Calculated properties

## Zr6Co6Li2Ni (No. 71)
PET-OMat-S (machine-learned potential) results
formation enthalpy: -0.23 eV/atom

## ScGaO3 (No. 15)
HSE results
minimum distance between any two atoms: 1.820 angstrom

## Cu3P (P63cm), neutral Cu vacancy (site 3 of 4), 24-atom cell, P-rich
r²SCAN results
energy of formation: -0.39 eV

## Fe6Co (No. 148), (11-20) facet, film thickness 5.2 Å
LDA results
remark: doubtful: it includes the strain energy of another functional's geometry
surface energy: 3.75 J/m^2

## LiCuAg3Zn4 (No. 44)
HSE03 results
D(E) averaged from about 0.4 eV below to about 0.4 eV above EF: 0.240 states/eV per atom
excess enthalpy over a mechanical mixture of I4/mmm LiAg4Zn4 and I4/mmm LiCu4Zn4: 13.38 meV/atom

## Sc2HfIr9 (No. 123), neutral Ir-on-Sc antisite (Ir_{Sc}), vs. pure elements, 24 atoms/cell
GAM results
remark: doubtful: it includes the strain energy of another functional's geometry
energy of formation: 1.39 eV

## MgIrZn, (110)-oriented slab, ~9 Å thick
HSE results
calculated band gap: 0.00 eV

## Ga2AlSb3 (No. 25), substitutional Cd on the Ga site (Cd_{Ga}) (site 2 of 3), 1/8 substitution
N12 results
substitutional energy: 0.78 eV

## Sc5PSe4 (No. 87)
LDA results
D(E) averaged from about 0.4 eV below to about 0.4 eV above EF: 0.506 states/eV per atom

## ordered Cs0.2K0.8H (No. 12), (010) facet, film thickness 8.1 Å
r²SCAN results
surface energy: 0.29 J/m^2

## Ta11Nb (No. 65)
SevenNet-l3i5 (machine-learned potential) results
remark: without LO-TO splitting
highest optical phonon frequency at Γ: 164 cm^-1

## Y5Bi4S (No. 87), neutral Bi vacancy defect (Vac_{Bi}), supercell size: 30 atoms
r²SCAN+SOC results
D(E) averaged from about 0.4 eV below to about 0.4 eV above EF: 0.336 states/eV per atom

## L10 NiFe (P4/mmm), Ga substituting for Fe, 1 in 16
GGA-PBEsol results
D(E) averaged from about 0.4 eV below to about 0.4 eV above EF: 0.796 states/eV per atom
degree of spin polarisation around EF: -28.93 %
total spin magnetic moment of the cell: 47.81 μB
largest local magnetic moment (spin contribution): 2.599 μB

## MgAg2TiS4 (No. 82), (100) facet, film thickness 5.6 Å
r²SCAN+D3(BJ)-ATM results
remark: doubtful: it includes the strain energy of another functional's geometry
surface energy: 0.53 J/m^2

## Ga5Al3As6Sb2 (Pm), neutral Al-on-Sb antisite (next to 1 Al and 3 Ga), 32-atom cell, from the pure elements
HSE results
remark: doubtful: it includes the strain energy of another functional's geometry
energy of formation: 2.27 eV

## Th3Pt4 (No. 148)
PET-OMat-S (machine-learned potential) results
c44: 30.69 GPa
VRH Poisson's ratio: 0.408

## LaAg4Al2 (No. 139)
HSE results
calculated band gap: 0.00 eV

## LaHfNbN3 (No. 11), (100) facet, film thickness 11.1 Å
HSE results
calculated band gap: 0.00 eV

## CaGa2Sn (No. 62), (100) facet, film thickness 10.7 Å
GGA-PBEsol results
E_vac − EF: 3.70 eV

## LaPd9In2 (No. 123), substitutional Ga on the In site (Ga_{In}), 1/4 substitution
GGA-PBEsol results
D(E) averaged from about 0.4 eV below to about 0.4 eV above EF: 0.667 states/eV per atom

## PbZn3S4 (No. 215), substitutional Al on the Zn site (Al_{Zn}), 1/12 substitution
HSE results
remark: doubtful: it includes the strain energy of another functional's geometry
substitutional energy: 0.81 eV

## Sc2PdCu2 (No. 139), (110) facet, film thickness 11.6 Å
r²SCAN results
mean nearest-neighbour distance: 2.630 angstrom
film thickness t from the outermost nuclear positions: 9.508 angstrom
minimum distance between any two atoms: 2.511 angstrom

## ZrPd2Cu (No. 59), (100) facet, film thickness 4.6 Å
r²SCAN+SOC results
E_vac − EF: 4.52 eV

## K2Rb2CdP2 (No. 160)
r²SCAN results
CBM effective mass: 0.29 mₑ